First-principles data

Within r2SCAN+rVV10, the reaction O-[C3H9Si]* + MoO2Cl2 → O-MoOCl2(O[C3H9Si])* at a full inhibitor layer of hexamethyldisilazane (bound by SiMe3(NHSiMe3) + H* → SiC3H9* + SiC3H11N; 2.8 per nm²) on OH-terminated amorphous SiO2 (4.1 OH nm⁻²) (in-plane cell area 1.45 nm²) (remark: one patch of a glass that a learned potential made; the slab has a lower form) is found to have a reacting Si-O distance at the transition state (shorter of two) of 1.91 Å, a reacting Si-O distance at the transition state (longer of two) of 2.13 Å and a reacting Mo-O distance at the transition state of 2.15 Å.